First-principles data

Crystal, Space group, System, experiment, Functional, Remark, Result
Pd14 Sc1 V1, "P4/mmm, #123", -, -, r2SCAN+rVV10, -, density of states within about 0.4 eV of the Fermi level 1.073 states/eV per atom; spin polarisation near the Fermi level 16.66 %; largest spin moment on one atom 1.680 μB
Ag3Al, C2/c, "(001) surface, 4.7 Å film", -, LDA, -, computed band gap 0.00 eV
silver aluminum disulfide (AgAlS2), "Pna21, #33", "Se_S (site 2 of 2), 1 in every 16 substituted", "undoped AgAlS2 (chalcopyrite, I-42d): band gap 3.13 eV", HSE06, -, computed widest gap near the Fermi level 3.181 eV; computed gap between filled and empty levels 3.181 eV
Sc4AgAuHgAl, C2/m, -, -, HSE06, -, formation energy -0.55 eV per atom
SnPt2S4Se2, P3m1, "Ge substituting for Sn, 1 in 4", -, r2SCAN+D3(BJ), -, lattice constant a 3.620 Å; lattice constant c 16.45 Å; mean distance from the doped site to its 6 nearest neighbours 2.504 Å; change in volume per atom -0.902 %
CaLaGaSi, Amm2, "Ge substituting for Si, 1 in 7", -, PBEsol, -, density of states within about 0.4 eV of the Fermi level 0.558 states/eV per atom
Ni1 Ru1 Sc1 Zn1, "F-43m, #216", -, -, SevenNet-0 (machine-learned potential), -, lowest optical phonon at the zone centre (negative if imaginary) 92.00 cm⁻¹
Zr2Zn3, Fdd2, "(100) surface, 9.3 Å film", -, r2SCAN+rVV10, -, surface energy 2.06 J/m²
Co3 Ni2 Pt1, "P3m1, #156", -, -, HSEsol, -, magnetic moment 1.30 μB per atom
Al1 Ca1 Ga2, "Pnma, #62", -, -, HISS, -, computed band gap 0.00 eV
Ca2 F2 Te1, "Fmmm, #69", -, -, r2SCAN, -, shear modulus (Hill average) 31.68 GPa; Young's modulus (Hill average) 80.81 GPa; Poisson's ratio (Hill average) 0.275; longitudinal speed of sound in a polycrystal 4.953 km/s; transverse speed of sound in a polycrystal 2.758 km/s; elastic Debye temperature 339.1 K
Al1 Ni3 Ta2, "P63/mmc, #194", -, -, EAM (force field), -, shear modulus (Hill average) 39.06 GPa; Young's modulus (Hill average) 107.5 GPa; elastic constant C11 208.7 GPa; elastic constant C12 111.8 GPa; elastic constant C13 107.6 GPa; elastic constant C33 226.1 GPa
Cu2Sb-type manganese aluminum germanide, -, "Sn_Ge, 1 in every 8 substituted", -, LDA, -, density of states within about 0.4 eV of the Fermi level 0.467 states/eV per atom; spin polarisation near the Fermi level 5.06 %; net spin moment of the cell 18.02 μB; largest spin moment on one atom 2.509 μB
As2 Ca1 Ga2 O7, "R32, #155", "neutral V_As, relative to the pure elements, supercell of 36 atoms", -, PBEsol, -, formation energy 7.75 eV
In3 Se1, "R-3m, #166", -, -, r2SCAN, -, density of states within about 0.2 eV of the Fermi level 0.361 states/eV per atom; mean Fermi velocity 8.935 10⁵ m/s
Ge3 Si1 Sn2, "I-4m2, #119", "neutral Ge_Sn, periodic cell with 30 atoms", -, optPBE-vdW, -, density of states within about 0.4 eV of the Fermi level 0.059 states/eV per atom
Bi2 I1 O4 Yb1, "P4/mmm, #123", "neutral V_O, relative to the pure elements, supercell of 32 atoms", -, HSE06, doubtful: it includes the strain energy of another functional's geometry, formation energy 0.84 eV
AgInSn2, P4/mmm, "Cd substituting for Ag, 1 in 9", -, r2SCAN, "doubtful: the k-mesh, or the interpolation on it, may be too coarse", lattice constant a 3.342 Å; lattice constant c 8.818 Å; change in volume per atom 0.431 %
Pb1 Pd1 Yb1, "P-62m, #189", "(10-10) facet, 13.5 Å slab", -, HSE06, doubtful: it includes the strain energy of another functional's geometry, surface energy 0.85 J/m²
Ca2 Sr5, "C2/m, #12", "(010) facet, 8.7 Å slab", -, rev-vdW-DF2, -, work function 2.46 eV
Hf3S4Te2, P3m1, -, -, rev-vdW-DF2, -, density of states within about 0.4 eV of the Fermi level 0.205 states/eV per atom
2H-vanadium diselenide, "P63/mmc, #194", "two-dimensional crystal, 1 layer thick", -, rev-vdW-DF2+SOC, -, computed band gap 0.21 eV
In1 Mn1 Ti2, "P4/mmm, #123", "(110) facet, 4.3 Å slab", -, HISS, -, work function 4.50 eV
Hf1 O6 Ra1 Sn1 Sr1, "F-43m, #216", "In_Hf, 1 in every 4 substituted", -, r2SCAN, -, lattice constant a 8.308 Å; mean distance from the doped site to its 6 nearest neighbours 2.133 Å; change in volume per atom 0.939 %
Au1 Ge1 Zr4, "P4/mcc, #124", "Bi_Ge, 1 in every 4 substituted", -, HSE06, -, density of states within about 0.4 eV of the Fermi level 0.642 states/eV per atom
Y2ScInN4, Pmm2, "(110) surface, 8.4 Å film", -, r2SCAN, -, surface energy 2.24 J/m²
Bi1 Hf3 Pd3 Sb2, "P-62m, #189", -, -, LAK, -, density of states within about 0.4 eV of the Fermi level 0.582 states/eV per atom
Fe1 Mn1 Ti2, "Fm-3m, #225", -, -, PET-OMat-S (machine-learned potential), -, volume 13.1 Å³ per atom
Mo1 Si8 V2 W1, "P2/m, #10", -, -, r2SCAN+SOC, -, density of states within about 0.4 eV of the Fermi level 0.309 states/eV per atom
In4SbP3, P-43m, -, -, PBEsol, -, bulk modulus 58 GPa
Pt2AuZn7, P3m1, "(11-20) surface, 6.4 Å film", -, HSE06, doubtful, density of states within about 0.2 eV of the Fermi level 0.339 states/eV per atom
As2 Ga3 In3 Sb4, "P3m1, #156", "neutral As_Ga (site 1 of 3), periodic cell with 36 atoms", -, LDA, -, computed gap between filled and empty levels 0.000 eV